First-principles data

crystal  system  theory  remark  result
AsGa  defect pair of a substitutional selenium impurity at the arsenic site and a substitutional tin impurity at the gallium site (SeAs–SnGa)  hybrid DFT (HSE06)  shallow levels aren't counted  highest stable charge 2 e; lowest stable charge 0 e
m-O$_2$Zr  substitutional silicon impurity at the zirconium site (SiZr)  hybrid DFT (HSE06)  shallow levels aren't counted  highest stable charge 1 e